First-principles data

gaseous AsHI⁺, singlet, cation of: hydridoiodoarsenic / ωB97X-D3(BJ) / net atomic charge of arsenic in the Hirshfeld scheme 0.58 e / net atomic charge of hydrogen in the Hirshfeld scheme 0.05 e / net atomic charge of iodine in the Hirshfeld scheme 0.37 e
gaseous As(tBu), name: (tert-butyl)arsenic / ωB97X-D3(BJ) / net atomic charge of arsenic in the Hirshfeld scheme 0.05 e / Hirshfeld charge on the tert-butyl group -0.05 e / spin population (Hirshfeld) of the arsenic atom 1.81 / Hirshfeld spin population on the tert-butyl ligand 0.19
gaseous As(tBu)Cl2, name: (tert-butyl)dichloroarsine / ωB97X-D3(BJ) / net atomic charge of arsenic in the Hirshfeld scheme 0.29 e / Hirshfeld charge on the tert-butyl group -0.01 e / partial charge per Cl atom (Hirshfeld) -0.14 e
gaseous AsMe2Ph⁺, doublet, cation of: dimethyl(phenyl)arsine / ωB97X-D3(BJ) / net atomic charge of arsenic in the Hirshfeld scheme 0.49 e / charge per CH3 ligand (Hirshfeld) 0.13 e / Hirshfeld charge on the phenyl ligand 0.24 e / spin population (Hirshfeld) of the arsenic atom 0.62 / Hirshfeld spin population per CH3 ligand 0.09 / Hirshfeld spin population on the phenyl ligand 0.21
gaseous As(SH)⁻, doublet, anion of: (sulfanyl)arsenic / ωB97X-D3(BJ) / net atomic charge of arsenic in the Hirshfeld scheme -0.67 e / Hirshfeld partial charge of the hydrosulfido ligand -0.33 e / spin population (Hirshfeld) of the arsenic atom 0.88 / Hirshfeld spin population on the sulfanyl ligand 0.13
gaseous As(O)H2⁺, singlet, cation of: dihydridooxoarsenic / ωB97X-D3(BJ) / net atomic charge of arsenic in the Hirshfeld scheme 0.89 e / net atomic charge of oxygen in the Hirshfeld scheme -0.16 e / partial charge per H atom (Hirshfeld) 0.14 e
gaseous AsOF2, name: difluorooxoarsenic / ωB97X-D3(BJ) / net atomic charge of arsenic in the Hirshfeld scheme 0.59 e / net atomic charge of oxygen in the Hirshfeld scheme -0.25 e / partial charge per F atom (Hirshfeld) -0.17 e / spin population (Hirshfeld) of the arsenic atom 0.31 / spin population (Hirshfeld) of the oxygen atom 0.56 / Hirshfeld spin on each F 0.07
gaseous AsH2(NHMe)⁺, doublet, cation of: (methylamino)arsine / ωB97X-D3(BJ) / net atomic charge of arsenic in the Hirshfeld scheme 0.47 e / net Hirshfeld charge on each monatomic H ligand of the central As 0.06 e / Hirshfeld charge on the methylamido ligand 0.41 e / spin population (Hirshfeld) of the arsenic atom 0.29 / Hirshfeld spin population of each monatomic H ligand on the central As 0.05 / Hirshfeld spin population on the methylamido ligand 0.62
gaseous As(SiMe3)Cl2, name: dichloro(trimethylsilyl)arsine / ωB97X-D3(BJ) / net atomic charge of arsenic in the Hirshfeld scheme 0.18 e / Hirshfeld charge on the trimethylsilyl ligand 0.10 e / partial charge per Cl atom (Hirshfeld) -0.14 e
gaseous AsI2⁻, singlet, anion of: arsenic diiodide / ωB97X-D3(BJ) (remark: a ground state's spin is unsure) / net atomic charge of arsenic in the Hirshfeld scheme -0.34 e / partial charge per I atom (Hirshfeld) -0.33 e
gaseous AsO⁻, triplet, anion of: arsenic monoxide / ωB97X-D3(BJ) / net atomic charge of arsenic in the Hirshfeld scheme -0.47 e / net atomic charge of oxygen in the Hirshfeld scheme -0.53 e / spin population (Hirshfeld) of the arsenic atom 1.52 / spin population (Hirshfeld) of the oxygen atom 0.48
gaseous AsMe2(SMe)⁻, doublet, anion of: (methanethiolato)dimethylarsine / ωB97X-D3(BJ) (remark: the ion is at best metastable) / net atomic charge of arsenic in the Hirshfeld scheme -0.08 e / charge per CH3 ligand (Hirshfeld) -0.17 e / Hirshfeld charge on the methanethiolato ligand -0.59 e / spin population (Hirshfeld) of the arsenic atom 0.60 / Hirshfeld spin population per CH3 ligand 0.05 / Hirshfeld spin population on the methanethiolato ligand 0.30